Task: estimate the r2SCAN result for Hg2Ti4N3 (P-3m1).
Answer: bulk modulus K 164 GPa